{"compound": "Ca2V2Ni11Pd", "space_group": "I4/mmm, no. 139", "method": "PBEsol", "formation energy from the elements [eV per atom]": -0.1}
{"compound": "Ga5As2P3", "space_group": "I-4m2", "method": "PBEsol", "formation energy from the elements [eV per atom]": -0.4}